First-principles data

monoclinic Cr₂Fe₃Ni₄ (#12)
functional: PBEsol
remark: doubtful
density: 8.764 g/cm³
mean distance to the nearest neighbour: 2.416 Å
lattice constant a: 7.949 Å
lattice constant b: 3.462 Å
lattice constant c: 7.437 Å
β of the conventional cell: 110.3 °

Sn2CdS3 (Cmmm), Cmmm order
functional: r²SCAN
density: 5.351 g/cm³
mean distance to the nearest neighbour: 2.794 Å
lattice constant a: 5.708 Å
lattice constant b: 17.00 Å
lattice constant c: 5.706 Å